DFT results

## electron-impact cracking of CuCl(PF3) gas to CuCl⁺ + PF3 + 2e⁻
PBE0-D3(BJ)//ωB97X-D3(BJ) results
remark: not checked against measurements
thermodynamic energy threshold E_thr at 0 K: 11.56 eV

## the gas-phase dissociative ionization e⁻ + SiH2I → SiH2 + I⁺ + 2 e⁻
ωB97M-V//ωB97X-D3(BJ) results
remark: not checked against measurements
thermodynamic energy threshold E_thr at 0 K: 12.42 eV

## gas-phase dissociative electron attachment e⁻ + Rh(MeCp)(CO)2 → Rh(CO)2⁻ + MeCp
r2SCAN-D4//ωB97X-D3(BJ) results
remark: not checked against measurements
thermodynamic energy threshold E_thr at 0 K: 1.45 eV

## electron-impact cracking of Ru(CO)(PH3) gas to Ru(PH3)⁺ + CO + 2e⁻
B2GP-PLYP-D3(BJ)//ωB97X-D3(BJ) results
remark: not checked against measurements; a ground state's spin is unsure
thermodynamic energy threshold E_thr at 0 K: 8.57 eV

## gas-phase dissociative ionization e⁻ + TiCpH2 → TiH2⁺ (rearranged) + Cp + 2 e⁻
ωB97M-V//ωB97X-D3(BJ) results
remark: not checked against measurements; unsure, as CCSD(T) disagrees
thermodynamic energy threshold E_thr at 0 K: 10.95 eV

## the gas-phase dissociative electron attachment e⁻ + SiCpMe2 → SiMe2 + Cp⁻
PBE0-D3(BJ)//ωB97X-D3(BJ) results
remark: not checked against measurements
thermodynamic energy threshold E_thr at 0 K: 0.43 eV

## the gas-phase dissociative electron attachment e⁻ + Si(OH)2(OMe) → Si(OH)2 + OCH3⁻
CCSD(T)//ωB97X-D3(BJ) results
remark: not checked against measurements
thermodynamic energy threshold E_thr at 0 K: 1.32 eV

## gas-phase dissociative electron attachment e⁻ + SiMe(OH) → SiMe⁻ + OH
r2SCAN-D4//ωB97X-D3(BJ) results
remark: not checked against measurements
thermodynamic energy threshold E_thr at 0 K: 4.08 eV

## gas-phase dissociative electron attachment e⁻ + GaMe(SH) → Ga(SH)⁻ + CH3
CCSD(T)//ωB97X-D3(BJ) results
remark: not checked against measurements
thermodynamic energy threshold E_thr at 0 K: 0.83 eV

## the gas-phase dissociative ionization e⁻ + SnS2 → SnS⁺ + S + 2 e⁻
r2SCAN-D4//ωB97X-D3(BJ) results
remark: not checked against measurements
thermodynamic energy threshold E_thr at 0 K: 11.70 eV

## the gas-phase dissociative ionization e⁻ + C2F5CN → C2F5⁺ + CN + 2 e⁻, parent molecule: pentafluoropropionitrile
r2SCAN-D4//ωB97X-D3(BJ) results
thermodynamic energy threshold E_thr at 0 K: 13.82 eV

## dissociative electron ionisation of isolated SiCl2(NiPr2) (products: SiCl2, rearranged NiPr2⁺, 2 e⁻)
PBE0-D3(BJ)//ωB97X-D3(BJ) results
remark: not checked against measurements
thermodynamic energy threshold E_thr at 0 K: 7.41 eV

## the gas-phase ion-pair formation e⁻ + SnF2 → SnF⁺ + F⁻ + e⁻
ωB97M-V//ωB97X-D3(BJ) results
remark: not checked against measurements
thermodynamic energy threshold E_thr at 0 K: 9.11 eV

## the gas-phase dissociative electron attachment e⁻ + MoH2F4 → MoHF4⁻ + H
ωB97M-V//ωB97X-D3(BJ) results
remark: not checked against measurements
thermodynamic energy threshold E_thr at 0 K: -1.72 eV

## dissociative electron ionisation of isolated WF(OH) (products: WF, OH⁺, 2 e⁻)
ωB97M-V//ωB97X-D3(BJ) results
remark: not checked against measurements; a ground state's spin is unsure
thermodynamic energy threshold E_thr at 0 K: 18.57 eV

## gas-phase dissociative electron attachment e⁻ + ZrMe4 → ZrMe3 + CH3⁻
ωB97M-V//ωB97X-D3(BJ) results
remark: not checked against measurements
thermodynamic energy threshold E_thr at 0 K: 3.18 eV

## reaction MoOClI(g) + e⁻ → MoOI(g) + Cl⁻(g)
B2GP-PLYP-D3(BJ)//ωB97X-D3(BJ) results
remark: not checked against measurements
thermodynamic energy threshold E_thr at 0 K: 1.00 eV

## reaction GeH2F(g) + e⁻ → GeH2(g) + F⁻(g)
r2SCAN-D4//ωB97X-D3(BJ) results
remark: not checked against measurements
thermodynamic energy threshold E_thr at 0 K: 1.13 eV

## the gas-phase dissociative electron attachment e⁻ + MoMeF2 → MoMeF + F⁻
ωB97M-V//ωB97X-D3(BJ) results
remark: not checked against measurements
thermodynamic energy threshold E_thr at 0 K: 2.13 eV

## gas-phase dissociative ionization e⁻ + SnMe(OH)3 → SnMe(OH)2 + OH⁺ + 2 e⁻
PBE0-D3(BJ)//ωB97X-D3(BJ) results
remark: not checked against measurements
thermodynamic energy threshold E_thr at 0 K: 16.72 eV

## gas-phase dissociative electron attachment e⁻ + Zn(OH)(iPr-amd) → Zn(iPr-amd) + OH⁻, iPr-amd: N,N'-diisopropylacetamidinato
ωB97M-V//ωB97X-D3(BJ) results
remark: not checked against measurements
thermodynamic energy threshold E_thr at 0 K: 2.58 eV

## gas-phase dissociative ionization e⁻ + NEtMe → MeN=CH2⁺ + CH3 + 2 e⁻, parent molecule: ethylmethylaminyl radical
B2GP-PLYP-D3(BJ)//ωB97X-D3(BJ) results
remark: not checked against measurements
thermodynamic energy threshold E_thr at 0 K: 9.94 eV

## the gas-phase dissociative electron attachment e⁻ + ScCp3 → ScCp2⁻ + Cp
B2GP-PLYP-D3(BJ)//ωB97X-D3(BJ) results
remark: not checked against measurements; a ground state's spin is unsure
thermodynamic energy threshold E_thr at 0 K: 3.35 eV

## the gas-phase dissociative electron attachment e⁻ + SiFClBrI → SiFClBr⁻ + I
ωB97M-V//ωB97X-D3(BJ) results
remark: not checked against measurements
thermodynamic energy threshold E_thr at 0 K: 0.13 eV